Computed values

gaseous Cr(CO)4(SMe2), name: tetracarbonyl(dimethyl sulfide)chromium; B2GP-PLYP-D3(BJ)//ωB97X-D3(BJ) (remark: not checked against measurements; this method's vertical and adiabatic electronic energies are in an impossible order, so at least one is poor); VEA: 1.33 eV
Al0.25Ga0.75N coherently grown on (0001)-oriented GaN, N atom (bonded to 4 Ga at 1.98 to 2.15 Å and 1 Al at 2.21 Å; 4.9 Å from the defect's centre; 1.4 Å into the GaN from the interface at the Ga face (0001) of GaN) at an N vacancy (charge +3; 3.5 Å into the Al0.25Ga0.75N from the interface at the Ga face (0001) of GaN) in a stack; HSE06 ΔSCF (remark: atoms' shifts narrowly missed their lab check; one small model of the interface; the alloy is an ordered stand-in); ΔBE(N 1s) vs. the interior average of defect-free GaN: 1.24 eV
(110)-oriented CuCl surface, ligand transfer Cl* + Zn(C2H5)2 → C2H5* + ZnCl(C2H5), which hands C2H5 to a top Cu atom (originally bonded to 3 Cl), 1.60 nm² cell; rev-vdW-DF2//r2SCAN+rVV10 (remark: not checked against measurements; other bonds change too; the product has a lower form; the whole slab distorted, so it may not be the real surface); reaction energy at infinite separation of both reactants and products: 0.58 eV; ΔE_des of the gaseous product: 0.74 eV
trimolybdenum silicide (Pm-3n), gold impurity atoms dissolved, rich limits set by the pure elements or spontaneous vacancies, ignoring other compounds; optB86b-vdW on r2SCAN geometries (remark: not checked against measurements); activation energy for interstitial diffusion at equilibrium under Mo-rich conditions, referenced to the most stable site: 7.85 eV; activation energy for interstitial diffusion at equilibrium under Si-rich conditions, referenced to the most stable site: 6.63 eV